Simulation summary

Within HSE06, a vacancy of Ge next to a vacancy of Ge in diamond-cubic Ge (Fd-3m) (at the measured lattice, charge -2, spin 1, about C2h symmetry, nucleus: Ge with 4 Ge at 2.45 to 2.49 Å, 2.49 Å from the atom with the most spin, mean of 4 alike) (remark: the ground state is unsure; probably depends on the cell's size; the isotropic part lacks core polarization) is found to have a ⁷³Ge hyperfine principal value A1 (ordered by increasing magnitude) of -3.50 MHz, a ⁷³Ge A-tensor principal component (second largest in magnitude) of -3.89 MHz and a ⁷³Ge principal hyperfine coupling constant (largest in magnitude) of -5.74 MHz.

A Ge dopant on an Al site (GeAl) in corundum (aluminum(III) oxide) (charge 0, spin 1/2, about C3 symmetry, nucleus: Ge with 6 O at 1.97 to 2.12 Å, part of the defect and with the most spin) was studied in HSE06 (remark: this charge is never the stable one; the isotropic part lacks core polarization), where its ⁷³Ge hyperfine principal value A1 (ordered by increasing magnitude) equals -1635 MHz, its ⁷³Ge A-tensor principal component (second largest in magnitude) equals -1635 MHz and its ⁷³Ge principal hyperfine coupling constant (largest in magnitude) equals -1637 MHz.

A Ge dopant on a Si site (GeSi) in α-quartz silicon(IV) oxide (P3221) (charge -1, spin 1/2, about C1 symmetry, nucleus: Ge with 4 O at 1.80 to 1.92 Å, part of the defect and with the most spin) was studied in HSE06 (remark: a lower, rearranged state exists; the isotropic part lacks core polarization), where its ⁷³Ge hyperfine principal value A1 (ordered by increasing magnitude) equals -752 MHz, its ⁷³Ge A-tensor principal component (second largest in magnitude) equals -756 MHz and its ⁷³Ge principal hyperfine coupling constant (largest in magnitude) equals -790 MHz.

Within HSE06, a Cu dopant on a Si site (CuSi) in zinc-blende Si0.5Ge0.5 (an ordered alloy, charge -2, spin 1/2, about Cs symmetry, nucleus: Ge with 1 Cu at 2.36 Å and 3 Si at 2.38 to 2.41 Å, with the most spin) (remark: the isotropic part lacks core polarization) is found to have a ⁷³Ge hyperfine principal value A1 (ordered by increasing magnitude) of -88.3 MHz, a ⁷³Ge A-tensor principal component (second largest in magnitude) of -89.0 MHz and a ⁷³Ge principal hyperfine coupling constant (largest in magnitude) of -122 MHz.

A F–vacancy defect pair (FO–VGe) in rutile germanium(IV) oxide (P42/mnm) (charge -2, spin 1/2, about Cs symmetry, nucleus: Ge with 6 O at 1.86 to 1.91 Å, 1.91 Å from the atom with the most spin) was studied in HSE06 (remark: the isotropic part lacks core polarization), where its ⁷³Ge hyperfine principal value A1 (ordered by increasing magnitude) equals 10.7 MHz, its ⁷³Ge A-tensor principal component (second largest in magnitude) equals 10.9 MHz and its ⁷³Ge principal hyperfine coupling constant (largest in magnitude) equals 11.7 MHz.